- YB2(11-20) [P6/mmm] on a PdSe2(001) [Pbca] substrate: r²SCAN+rVV10 (remark: this method failed a lab check: work of separation) work of separation 1.79 J/m^2
- I41/amd Sn(100) on R-3m Sb(0001): r²SCAN+rVV10 work of separation 0.511 J/m^2, shortest distance across the interface 3.10 Å, contact potential across the interface -0.0284 eV
- TiN(100) [Fm-3m] on a SrZn2As2(0001) [P-3m1] substrate: r²SCAN+rVV10 (remark: this method failed a lab check: work of separation) work of separation 0.885 J/m^2
- BaWO4(101) [I4_1/a] on a TaON(100) [P2_1/c] substrate: r²SCAN+rVV10 work of separation 0.481 J/m^2, shortest distance across the interface 2.02 Å, potential step due to the interface dipole -2.02 eV